DFT results

Ti6W5Co in Immm by SevenNet-l3i5 (machine-learned potential) -> shear modulus (Hill average) 47.34 GPa, Young's modulus (Hill average) 131.2 GPa, Poisson's ratio (Hill average) 0.386, longitudinal speed of sound in a polycrystal 4.758 km/s, transverse speed of sound in a polycrystal 2.052 km/s, elastic Debye temperature 276.4 K
C2H5F6N2As in P21/c by PET-MAD-S 1.6+D3(BJ) (machine-learned potential) -> shear modulus (Hill average) 7.17 GPa, Young's modulus (Hill average) 19.00 GPa, Poisson's ratio (Hill average) 0.325
L12 AgCu3 in Pm-3m by HSE06 hybrid DFT -> shear modulus (Hill average) 41.42 GPa, Young's modulus (Hill average) 110.8 GPa, elastic constant C11 141.8 GPa, elastic constant C12 99.38 GPa, elastic constant C44 64.70 GPa, Poisson's ratio (Hill average) 0.337
SrMnCl4 in P2/m, on the lattice of CaMnCl4 by r²SCAN+rVV10 -> shear modulus (Hill average) 12.39 GPa, Young's modulus (Hill average) 32.63 GPa, largest spin moment on one atom 4.523 μB, Poisson's ratio (Hill average) 0.317
CrPt2Cd in P4/mmm, on the lattice of CrPt2Ag by SevenNet-l3i5 (machine-learned potential) -> shear modulus (Hill average) 72.41 GPa, Young's modulus (Hill average) 198.3 GPa, Poisson's ratio (Hill average) 0.369, longitudinal speed of sound in a polycrystal 4.870 km/s, transverse speed of sound in a polycrystal 2.216 km/s, elastic Debye temperature 297.6 K
Sr2CaBi2 in Cmc21 by SevenNet-0 (machine-learned potential) -> shear modulus (Hill average) 8.34 GPa, Young's modulus (Hill average) 22.31 GPa, Poisson's ratio (Hill average) 0.337, longitudinal speed of sound in a polycrystal 2.484 km/s, transverse speed of sound in a polycrystal 1.232 km/s, elastic Debye temperature 122.2 K
CdHgZn2Te4 in Pm by PET-OMat-S (machine-learned potential) -> shear modulus (Hill average) 16.35 GPa, Young's modulus (Hill average) 42.82 GPa, Poisson's ratio (Hill average) 0.309, longitudinal speed of sound in a polycrystal 3.143 km/s, transverse speed of sound in a polycrystal 1.651 km/s, elastic Debye temperature 171.3 K
PdAuAg2Ga6 in P2 by MACE-MPA-0 (machine-learned potential) -> shear modulus (Hill average) 7.11 GPa, Young's modulus (Hill average) 20.55 GPa, Poisson's ratio (Hill average) 0.445, longitudinal speed of sound in a polycrystal 2.930 km/s, transverse speed of sound in a polycrystal 0.920 km/s, elastic Debye temperature 117.9 K
SnHgZn2Te2Se2 in P1 by MACE-MPA-0 (machine-learned potential) -> shear modulus (Hill average) 7.63 GPa, Young's modulus (Hill average) 20.64 GPa, Poisson's ratio (Hill average) 0.353, longitudinal speed of sound in a polycrystal 2.402 km/s, transverse speed of sound in a polycrystal 1.145 km/s, elastic Debye temperature 122.3 K
WCu3 in Pmmn, using the WNi3 cell parameters by EAM (force field) (remark: doubtful: it relaxed to a cell whose proportions differ from the given one's by over 8%) -> shear modulus (Hill average) 68.01 GPa, Young's modulus (Hill average) 184.0 GPa, Poisson's ratio (Hill average) 0.353, longitudinal speed of sound in a polycrystal 4.790 km/s, transverse speed of sound in a polycrystal 2.283 km/s, elastic Debye temperature 334.8 K
Cs4Se2TeS3 in Cc, ordered, space group P1, 62% unlike pairs by PET-MAD-S 1.6 (machine-learned potential) -> shear modulus (Hill average) 6.56 GPa, Young's modulus (Hill average) 16.70 GPa, highest zone-centre vibration of the computed cell 361.8 cm⁻¹, Poisson's ratio (Hill average) 0.273, longitudinal speed of sound in a polycrystal 2.301 km/s, transverse speed of sound in a polycrystal 1.285 km/s
Nb7Ru in I4/mmm by GFN1-xTB (tight binding) -> shear modulus (Hill average) 44.05 GPa, Young's modulus (Hill average) 117.6 GPa, elastic constant C11 178.7 GPa, elastic constant C12 85.22 GPa, elastic constant C13 92.37 GPa, elastic constant C33 169.1 GPa
MnGeBr4 in C2/m by rVV10 -> shear modulus (Hill average) 10.44 GPa, Young's modulus (Hill average) 27.11 GPa, largest spin moment on one atom 4.511 μB, Poisson's ratio (Hill average) 0.298
InAlPBi in P3m1 by SevenNet-l3i5 (machine-learned potential) -> shear modulus (Hill average) 18.57 GPa, Young's modulus (Hill average) 48.77 GPa, elastic constant C11 60.65 GPa, elastic constant C12 27.59 GPa, elastic constant C13 31.15 GPa, elastic constant C33 104.2 GPa
LaY5As6 in C2/m by PET-MAD-S 1.6 (machine-learned potential) -> shear modulus (Hill average) 51.66 GPa, Young's modulus (Hill average) 124.8 GPa, Poisson's ratio (Hill average) 0.208, longitudinal speed of sound in a polycrystal 4.995 km/s, transverse speed of sound in a polycrystal 3.033 km/s, elastic Debye temperature 339.2 K
Ta7Mo in I4/mmm by PET-OMat-S (machine-learned potential) -> shear modulus (Hill average) 32.82 GPa, Young's modulus (Hill average) 93.12 GPa, elastic constant C11 235.3 GPa, elastic constant C12 171.1 GPa, elastic constant C13 167.2 GPa, elastic constant C33 238.9 GPa
Ti4SnSiC2 in P-6m2 by PET-OMat-S (machine-learned potential) -> shear modulus (Hill average) 101.3 GPa, Young's modulus (Hill average) 247.3 GPa, elastic constant C11 265.5 GPa, elastic constant C12 86.05 GPa, elastic constant C13 82.11 GPa, elastic constant C33 295.5 GPa
MgTiN2 in P3m1 by GGA-PBEsol -> shear modulus (Hill average) 32.88 GPa, Young's modulus (Hill average) 93.21 GPa, elastic constant C11 311.8 GPa, elastic constant C12 172.4 GPa, elastic constant C13 78.78 GPa
Mo2TiZr2N5 in R3m by MACE-MPA-0 (machine-learned potential) -> shear modulus (Hill average) 83.18 GPa, Young's modulus (Hill average) 222.3 GPa, elastic constant C11 327.2 GPa, elastic constant C12 171.7 GPa, elastic constant C13 185.4 GPa, elastic constant C33 299.2 GPa
ordered CaSi0.25Ge0.75 in Cm, using the Sr4SiGe3 cell parameters by SevenNet-l3i5 (machine-learned potential) -> shear modulus (Hill average) 16.33 GPa, Young's modulus (Hill average) 37.75 GPa, Poisson's ratio (Hill average) 0.156, longitudinal speed of sound in a polycrystal 3.716 km/s, transverse speed of sound in a polycrystal 2.373 km/s, elastic Debye temperature 252.5 K
Mo4Ni in Fmmm by SevenNet-0 (machine-learned potential) -> shear modulus (Hill average) 29.60 GPa, Young's modulus (Hill average) 85.23 GPa, Poisson's ratio (Hill average) 0.440, longitudinal speed of sound in a polycrystal 5.298 km/s, transverse speed of sound in a polycrystal 1.739 km/s, elastic Debye temperature 238.9 K
Co8Ge in I4/mmm by PET-OMat-S (machine-learned potential) -> shear modulus (Hill average) 83.78 GPa, Young's modulus (Hill average) 215.0 GPa, elastic constant C11 289.2 GPa, elastic constant C12 84.75 GPa, elastic constant C13 123.9 GPa, elastic constant C33 241.9 GPa
Cr13Sn3 in Pm-3m by PET-OMat-S (machine-learned potential) -> shear modulus (Hill average) 73.54 GPa, Young's modulus (Hill average) 180.4 GPa, elastic constant C11 196.6 GPa, elastic constant C12 66.65 GPa, elastic constant C44 79.90 GPa, Poisson's ratio (Hill average) 0.227
FeAg2 in Pnma by MACE-MPA-0 (machine-learned potential) -> shear modulus (Hill average) 30.00 GPa, Young's modulus (Hill average) 81.40 GPa, Poisson's ratio (Hill average) 0.357, longitudinal speed of sound in a polycrystal 3.816 km/s, transverse speed of sound in a polycrystal 1.802 km/s, elastic Debye temperature 238.2 K